According to ωB97M-V//r2SCAN+rVV10, HfI4 adsorbed on a full inhibitor layer of butylphosphonic acid (bound by BuPO3H2 + OH* → PC4H10O3* + H2O; 3.4 per nm²), less one molecule per cell, on amorphous SiO2 with 4.1 OH per nm² (1.45 nm² cell) (remark: not checked against measurements; one patch of a glass that a learned potential made; the slab has a lower form) has a molecular adsorption energy (negative if bound) of -2.63 eV.